First-principles data

ScAs/InP(110) metal-semiconductor junction; r²SCAN; energy per unit interface area 0.80 J m⁻²